Compound; Case; Functional; Remark; Result
gas-phase reaction Si(tBu)4 → Si(tBu)3 + tBu; -; a collision-limit estimate on ωB97M-V//PBE0-D3(BJ); not checked against measurements; "log10 of an upper bound on the high-pressure rate constant in s⁻¹ (200 °C) -10.4; log10 of an upper bound on the high-pressure rate constant in s⁻¹ (300 °C) -4.7; log10 of an upper bound on the high-pressure rate constant in s⁻¹ (400 °C) -0.7"
gas-phase reaction [Ag(OH)]2 → 2 Ag(OH); -; a collision-limit estimate on r²SCAN-D4//PBE0-D3(BJ); not checked against measurements; "log10 of an upper bound on the high-pressure rate constant in s⁻¹ (200 °C) -1.2; log10 of an upper bound on the high-pressure rate constant in s⁻¹ (300 °C) 2.0; log10 of an upper bound on the high-pressure rate constant in s⁻¹ (400 °C) 4.3"
gas-phase reaction Ir(hfac)(CO)2 → Ir(hfac)(CO) + CO; hfac: hexafluoroacetylacetonato; a collision-limit estimate on r²SCAN-D4//PBE0-D3(BJ); not checked against measurements; "log10 of an upper bound on the high-pressure rate constant in s⁻¹ (200 °C) -15.8; log10 of an upper bound on the high-pressure rate constant in s⁻¹ (300 °C) -9.8; log10 of an upper bound on the high-pressure rate constant in s⁻¹ (400 °C) -5.6"
gas-phase reaction SiI(NMe2)3 → SiI(NMe2)2 + NMe2; -; a collision-limit estimate on ωB97M-V//PBE0-D3(BJ); not checked against measurements; "log10 of an upper bound on the high-pressure rate constant in s⁻¹ (200 °C) -24.1; log10 of an upper bound on the high-pressure rate constant in s⁻¹ (300 °C) -16.3; log10 of an upper bound on the high-pressure rate constant in s⁻¹ (400 °C) -10.9"
gas-phase reaction InBr → In + Br; -; a collision-limit estimate on r²SCAN-D4//PBE0-D3(BJ); "not checked against measurements; spin-orbit coupling is treated only roughly"; "log10 of an upper bound on the high-pressure rate constant in s⁻¹ (200 °C) -27.5; log10 of an upper bound on the high-pressure rate constant in s⁻¹ (300 °C) -20.2; log10 of an upper bound on the high-pressure rate constant in s⁻¹ (400 °C) -15.1"
gas-phase reaction Se(iPr)2 → Se(iPr) + iPr; -; a collision-limit estimate on ωB97M-V//PBE0-D3(BJ); not checked against measurements; "log10 of an upper bound on the high-pressure rate constant in s⁻¹ (200 °C) -8.0; log10 of an upper bound on the high-pressure rate constant in s⁻¹ (300 °C) -3.0; log10 of an upper bound on the high-pressure rate constant in s⁻¹ (400 °C) 0.5"
the gas-phase reaction TiCpI3 → TiCpI2 + I; -; a collision-limit estimate on r²SCAN-D4//PBE0-D3(BJ); not checked against measurements; "log10 of an upper bound on the high-pressure rate constant in s⁻¹ (200 °C) -7.0; log10 of an upper bound on the high-pressure rate constant in s⁻¹ (300 °C) -2.6; log10 of an upper bound on the high-pressure rate constant in s⁻¹ (400 °C) 0.5"
gas-phase reaction TeHMe → TeMe + H; -; a collision-limit estimate on ωB97M-V//PBE0-D3(BJ); "not checked against measurements; spin-orbit coupling is treated only roughly"; "log10 of an upper bound on the high-pressure rate constant in s⁻¹ (200 °C) -13.2; log10 of an upper bound on the high-pressure rate constant in s⁻¹ (300 °C) -8.1; log10 of an upper bound on the high-pressure rate constant in s⁻¹ (400 °C) -4.5"
gas-phase reaction AsMe2(OiPr) → AsMe2 + OiPr; -; a collision-limit estimate on ωB97M-V//PBE0-D3(BJ); not checked against measurements; "log10 of an upper bound on the high-pressure rate constant in s⁻¹ (200 °C) -14.0; log10 of an upper bound on the high-pressure rate constant in s⁻¹ (300 °C) -8.2; log10 of an upper bound on the high-pressure rate constant in s⁻¹ (400 °C) -4.1"
gas-phase reaction AlCl2(OCH2CF3) → AlCl2 + OCH2CF3; -; a collision-limit estimate on ωB97M(2)//PBE0-D3(BJ); not checked against measurements; "log10 of an upper bound on the high-pressure rate constant in s⁻¹ (200 °C) -34.2; log10 of an upper bound on the high-pressure rate constant in s⁻¹ (300 °C) -24.8; log10 of an upper bound on the high-pressure rate constant in s⁻¹ (400 °C) -18.1"
gas-phase reaction InH2(NH2) → InH2 + NH2; -; a collision-limit estimate on CCSD(T)//PBE0-D3(BJ); not checked against measurements; "log10 of an upper bound on the high-pressure rate constant in s⁻¹ (200 °C) -18.2; log10 of an upper bound on the high-pressure rate constant in s⁻¹ (300 °C) -12.0; log10 of an upper bound on the high-pressure rate constant in s⁻¹ (400 °C) -7.7"
the gas-phase reaction Cu(nacnac)(NH3) → Cu(nacnac) + NH3; nacnac: N,N'-dimethyl-2,4-pentanediiminato; a collision-limit estimate on PBE0-D3(BJ); not checked against measurements; "log10 of an upper bound on the high-pressure rate constant in s⁻¹ (200 °C) 8.4; log10 of an upper bound on the high-pressure rate constant in s⁻¹ (300 °C) 9.8; log10 of an upper bound on the high-pressure rate constant in s⁻¹ (400 °C) 10.7"
gas-phase reaction In(NMe2) → In + NMe2; -; a collision-limit estimate on PBE0-D3(BJ); "not checked against measurements; spin-orbit coupling is treated only roughly"; "log10 of an upper bound on the high-pressure rate constant in s⁻¹ (200 °C) -9.0; log10 of an upper bound on the high-pressure rate constant in s⁻¹ (300 °C) -4.6; log10 of an upper bound on the high-pressure rate constant in s⁻¹ (400 °C) -1.5"
the gas-phase reaction RuCpI(CO)2 → RuI(CO)2 + Cp; -; a collision-limit estimate on PBE0-D3(BJ); not checked against measurements; "log10 of an upper bound on the high-pressure rate constant in s⁻¹ (200 °C) -18.2; log10 of an upper bound on the high-pressure rate constant in s⁻¹ (300 °C) -11.3; log10 of an upper bound on the high-pressure rate constant in s⁻¹ (400 °C) -6.5"
gas-phase reaction Pt(CO)3(PH3) → Pt(CO)2(PH3) + CO; -; a collision-limit estimate on PBE0-D3(BJ); "not checked against measurements; at the collision or kT/h limit"; log10 of an upper bound on the high-pressure rate constant in s⁻¹ (400 °C) 13.1
gas-phase reaction SiBr(OMe)3 → SiBr(OMe)2 + OMe; -; a collision-limit estimate on CCSD(T)//PBE0-D3(BJ); not checked against measurements; "log10 of an upper bound on the high-pressure rate constant in s⁻¹ (200 °C) -36.9; log10 of an upper bound on the high-pressure rate constant in s⁻¹ (300 °C) -27.0; log10 of an upper bound on the high-pressure rate constant in s⁻¹ (400 °C) -20.1"
gas-phase reaction GeMe2(NH2)2 → GeMe2(NH2) + NH2; -; a collision-limit estimate on ωB97M-V//PBE0-D3(BJ); not checked against measurements; "log10 of an upper bound on the high-pressure rate constant in s⁻¹ (200 °C) -21.4; log10 of an upper bound on the high-pressure rate constant in s⁻¹ (300 °C) -14.4; log10 of an upper bound on the high-pressure rate constant in s⁻¹ (400 °C) -9.5"
gas-phase reaction BMe(OMe)2 → BMe(OMe) + OMe; -; a collision-limit estimate on ωB97M(2)//PBE0-D3(BJ); not checked against measurements; "log10 of an upper bound on the high-pressure rate constant in s⁻¹ (200 °C) -42.6; log10 of an upper bound on the high-pressure rate constant in s⁻¹ (300 °C) -31.8; log10 of an upper bound on the high-pressure rate constant in s⁻¹ (400 °C) -24.2"
gas-phase reaction AlMe2(vinyl) → AlMe2 + vinyl; -; a collision-limit estimate on CCSD(T)//PBE0-D3(BJ); not checked against measurements; "log10 of an upper bound on the high-pressure rate constant in s⁻¹ (200 °C) -23.8; log10 of an upper bound on the high-pressure rate constant in s⁻¹ (300 °C) -16.4; log10 of an upper bound on the high-pressure rate constant in s⁻¹ (400 °C) -11.2"
gas-phase reaction Mg(acac)2(py) → Mg(acac)2 + pyridine; acac: acetylacetonato, py: pyridine; a collision-limit estimate on PBE0-D3(BJ); not checked against measurements; "log10 of an upper bound on the high-pressure rate constant in s⁻¹ (200 °C) 11.5; log10 of an upper bound on the high-pressure rate constant in s⁻¹ (300 °C) 12.7"
gas-phase reaction InH2Cl → InH2 + Cl; -; a collision-limit estimate on ωB97M-V//PBE0-D3(BJ); not checked against measurements; "log10 of an upper bound on the high-pressure rate constant in s⁻¹ (200 °C) -29.4; log10 of an upper bound on the high-pressure rate constant in s⁻¹ (300 °C) -21.5; log10 of an upper bound on the high-pressure rate constant in s⁻¹ (400 °C) -15.9"
gas-phase reaction S(OtBu)2 → S(OtBu) + OtBu; -; a collision-limit estimate on ωB97M-V//PBE0-D3(BJ); not checked against measurements; "log10 of an upper bound on the high-pressure rate constant in s⁻¹ (200 °C) -9.5; log10 of an upper bound on the high-pressure rate constant in s⁻¹ (300 °C) -4.2; log10 of an upper bound on the high-pressure rate constant in s⁻¹ (400 °C) -0.5"
gas-phase reaction GaH2(NEt2) → GaH(NEt2) + H; -; a collision-limit estimate on ωB97M(2)//PBE0-D3(BJ); not checked against measurements; "log10 of an upper bound on the high-pressure rate constant in s⁻¹ (200 °C) -21.0; log10 of an upper bound on the high-pressure rate constant in s⁻¹ (300 °C) -14.4; log10 of an upper bound on the high-pressure rate constant in s⁻¹ (400 °C) -9.7"
gas-phase reaction SbH2 → SbH + H; -; a collision-limit estimate on CCSD(T)//PBE0-D3(BJ); not checked against measurements; "log10 of an upper bound on the high-pressure rate constant in s⁻¹ (200 °C) -12.9; log10 of an upper bound on the high-pressure rate constant in s⁻¹ (300 °C) -7.9; log10 of an upper bound on the high-pressure rate constant in s⁻¹ (400 °C) -4.4"
the gas-phase reaction ZnMe2(NH2Me) → ZnMe2 + MeNH2; -; a collision-limit estimate on r²SCAN-D4//PBE0-D3(BJ); not checked against measurements; log10 of an upper bound on the high-pressure rate constant in s⁻¹ (200 °C) 12.9
gas-phase reaction In(nPr)3 → In(nPr)2 + nPr; -; a collision-limit estimate on CCSD(T)//PBE0-D3(BJ); not checked against measurements; "log10 of an upper bound on the high-pressure rate constant in s⁻¹ (200 °C) -6.8; log10 of an upper bound on the high-pressure rate constant in s⁻¹ (300 °C) -2.0; log10 of an upper bound on the high-pressure rate constant in s⁻¹ (400 °C) 1.5"
gas-phase reaction Ru(CO)4(OH2) → Ru(CO)4 + H2O; -; a collision-limit estimate on PBE0-D3(BJ); "not checked against measurements; at the collision or kT/h limit"; "log10 of an upper bound on the high-pressure rate constant in s⁻¹ (200 °C) 13.0; log10 of an upper bound on the high-pressure rate constant in s⁻¹ (300 °C) 13.1"
gas-phase reaction SiMe(OH)3 → SiMe(OH)2 + OH; -; a collision-limit estimate on PBE0-D3(BJ); not checked against measurements; "log10 of an upper bound on the high-pressure rate constant in s⁻¹ (200 °C) -41.5; log10 of an upper bound on the high-pressure rate constant in s⁻¹ (300 °C) -31.0; log10 of an upper bound on the high-pressure rate constant in s⁻¹ (400 °C) -23.7"
gas-phase reaction In(OH)2 → In(OH) + OH; -; a collision-limit estimate on ωB97M-V//PBE0-D3(BJ); not checked against measurements; "log10 of an upper bound on the high-pressure rate constant in s⁻¹ (200 °C) -2.1; log10 of an upper bound on the high-pressure rate constant in s⁻¹ (300 °C) 1.2; log10 of an upper bound on the high-pressure rate constant in s⁻¹ (400 °C) 3.5"
gas-phase reaction GaBr3(OMe2) → GaBr3 + Me2O; -; a collision-limit estimate on CCSD(T)//PBE0-D3(BJ); not checked against measurements; "log10 of an upper bound on the high-pressure rate constant in s⁻¹ (200 °C) 7.0; log10 of an upper bound on the high-pressure rate constant in s⁻¹ (300 °C) 8.9; log10 of an upper bound on the high-pressure rate constant in s⁻¹ (400 °C) 10.2"
gas-phase reaction NiCp2 → NiCp + Cp; -; a collision-limit estimate on CCSD(T)//PBE0-D3(BJ); not checked against measurements; "log10 of an upper bound on the high-pressure rate constant in s⁻¹ (200 °C) -20.6; log10 of an upper bound on the high-pressure rate constant in s⁻¹ (300 °C) -13.5; log10 of an upper bound on the high-pressure rate constant in s⁻¹ (400 °C) -8.5"
gas-phase reaction Te(NCO)2 → Te(NCO) + NCO; -; a collision-limit estimate on ωB97M(2)//PBE0-D3(BJ); not checked against measurements; "log10 of an upper bound on the high-pressure rate constant in s⁻¹ (200 °C) -9.8; log10 of an upper bound on the high-pressure rate constant in s⁻¹ (300 °C) -5.0; log10 of an upper bound on the high-pressure rate constant in s⁻¹ (400 °C) -1.5"